Computed values

1. bare Ir(111), Cl atom (bonded to 3 Ir of the surface) of reacted GeCl4 (split into Cl3Ge (on Ir) and Cl (on Ir)), coverage 0.98 per nm²: r²SCAN on r²SCAN+rVV10 geometries (remark: other products may be lower) net Bader charge of the chlorine atom in the ground state -0.36 e, Bader charge of Cl with the core hole (hole charge included) 0.01 e, change in adsorbate Bader electron population from the ground state to the core-hole state (overestimates electron transfer) 0.67
2. clean m-HfO$_{2}$(-111), Cl atom (in Cl3Hf; bonded to Hf, and to Hf of the surface; one of 2 alike) of the adsorbed product of the step HfCl4 → HfCl3* + Cl*, adsorbed at an areal density of 0.76/nm²: r²SCAN on r²SCAN+rVV10 geometries (remark: the product may have lower forms) net Bader charge of the chlorine atom in the ground state -0.68 e, Bader charge of Cl with the core hole (hole charge included) 0.04 e, change in adsorbate Bader electron population from the ground state to the core-hole state (overestimates electron transfer) 0.22, max–min spread in initial-state Cl 2p3/2 chemical shifts among like atoms 0.35 eV
3. α-cristobalite SiO$_{2}$ (101) with silanol number α$_{OH}$ = 4.9 nm⁻² (single silanols), Cl atom (in BCl3HHfO2; bonded to Hf; one of 3 alike) of the adsorbed product of the step B-O-H* + HfCl4 → B-O-HfCl3* + HCl (earlier: BCl3 binds at O-H and loses Cl as HCl, then H2O replaces the grafted group's Cl with OH, releasing HCl (twice)), adsorbed at an areal density of 0.61/nm²: r²SCAN on r²SCAN+rVV10 geometries (remark: the product may have lower forms) net Bader charge of the chlorine atom in the ground state -0.60 e, Bader charge of Cl with the core hole (hole charge included) 0.12 e, change in adsorbate Bader electron population from the ground state to the core-hole state (overestimates electron transfer) 0.10, max–min spread in initial-state Cl 2p3/2 chemical shifts among like atoms 0.14 eV
4. gaseous chlorodimethylgallium (GaMe2Cl), Cl atom (bonded to Ga), single molecule in vacuum: r²SCAN on r²SCAN+rVV10 geometries net Bader charge of the chlorine atom in the ground state -0.63 e, Bader charge of Cl with the core hole (hole charge included) 0.11 e
5. pristine Cu(111), Cl atom (in ClGa; bonded to Ga) of reacted GaCl3 (split into ClGa (on Cu) and 2 × Cl (on Cu)), adsorbed at an areal density of 1.14/nm²: r²SCAN on r²SCAN+rVV10 geometries (remark: other products may be lower) net Bader charge of the chlorine atom in the ground state -0.54 e, Bader charge of Cl with the core hole (hole charge included) 0.05 e, change in adsorbate Bader electron population from the ground state to the core-hole state (overestimates electron transfer) 0.83
6. pristine Ru(0001), Cl atom (bonded to 3 Ru of the surface; one of 4 alike) of reacted SnCl4 (split into Sn (on Ru) and 4 × Cl (on Ru)), adsorbed at an areal density of 0.99/nm²: r²SCAN on r²SCAN+rVV10 geometries (remark: other products may be lower) net Bader charge of the chlorine atom in the ground state -0.49 e, Bader charge of Cl with the core hole (hole charge included) -0.03 e, change in adsorbate Bader electron population from the ground state to the core-hole state (overestimates electron transfer) 0.68, max–min spread in initial-state Cl 2p3/2 chemical shifts among like atoms 0.16 eV
7. amorphous InGaZnO4 with 6.9 OH per nm², Cl atom (bonded to Ta, and to Zn of the surface) of intact adsorbed TaCl5, coverage 0.86 per nm²: r²SCAN on r²SCAN+rVV10 geometries (remark: one small patch, and a learned potential made the glass; the surface is metastable, as it has a lower form; at best metastable, as a reacted form is lower; a bond of the surface opens) net Bader charge of the chlorine atom in the ground state -0.65 e, Bader charge of Cl with the core hole (hole charge included) 0.01 e, change in adsorbate Bader electron population from the ground state to the core-hole state (overestimates electron transfer) 0.20
8. bare NiSi(010), in the setting Pnma, whose b is the shortest axis, Cl atom (in Cl2Ge; bonded to Ge) of reacted GeCl4 (split into Cl3Ge (on Ni and Si) and Cl (on Si)), coverage 0.89 per nm²: r²SCAN on r²SCAN+rVV10 geometries (remark: the thin slab distorts; the surface is metastable, as it has a lower form; other products may be lower; a charge-transfer final state, so the main line may lie higher) Bader charge of Cl with the core hole (hole charge included) 0.05 e, change in adsorbate Bader electron population from the ground state to the core-hole state (overestimates electron transfer) 0.70